Simulation summary

Compound & Symmetry & Method & Optical reflectivity R at 450 nm [%] & Optical reflectivity R at 550 nm [%] & Optical reflectivity R at 633 nm [%] & Optical reflectivity R at 650 nm [%] \\
\hline
HfMn3Rh4 & Im-3m & r2SCAN & 47 & 47 & 52 & 53 \\
PtAlTeO6 & P4_2nm & r2SCAN & 16 & 10 & 11 & 13 \\
Sr3Rh7Zn2 & R-3m & r2SCAN & 60 & 65 & 68 & 68 \\
TaRhAl2 & P4/mmm & r2SCAN & 52 & 56 & 56 & 56 \\
CaY2CSb & P4/mmm & r2SCAN & 32 & 29 & 31 & 32 \\
La4PdIn3 & P4/mmm & r2SCAN & 53 & 60 & 58 & 57 \\
Sr2Ir3AgSn4 & P-4m2 & r2SCAN & 43 & 55 & 58 & 60 \\
RhCu2 & P-3m1 & r2SCAN & 63 & 68 & 70 & 71 \\